Simulation summary

bare Mo(110), surface Mo atom (bonded to 10 Mo, and to I and Ti of the adsorbate; 0.1 Å above the adsorbate-free surface's top heavy atom; one of 2 alike) beside intact adsorbed TiI4, coverage 0.89 per nm² by r2SCAN on r2SCAN+rVV10 geometries (remark: partly dissociated, with a bond stretched by over 18%; at best metastable, as a reacted form is lower) -> Bader charge on Mo in the ground state 0.11 e, Bader charge of Mo with the core hole (hole charge included) -0.34 e
interstitial Mo in amorphous Ge2As3Se5, charge +1, mean over cells by DFT-r2SCAN (remark: a learned potential made the glass) -> Bader charge of Mo at the migration saddle point 1.02 e, M_tot at the migration TS 2 μB, closest-atom distance from Mo in the transition-state configuration for migration 2.45 Å, deformation energy of the glass at the diffusion transition state 3.59 eV
hydroxylated anatase TiO2(001), with 4.7 terminal OH per nm², Mo atom (bonded to O and 4 Cl, and to O of the surface) of intact adsorbed MoOCl4, coverage 0.78 per nm² by r2SCAN on r2SCAN+rVV10 geometries (remark: the real surface's full reconstruction is left out) -> Bader charge on Mo in the ground state 2.43 e